Simulation summary

hexagonal TaMoCN (P63mc, hexagonal), P3m1 site ordering, fraction of unlike pairs = 25%
functional: PET-MAD-S 1.6 (machine-learned potential)
remark: doubtful: a label or description may not fit the structure that was computed
energy measured from that of the P3m1 ordering with an unlike-pair fraction of 12%: -14.24 meV atom⁻¹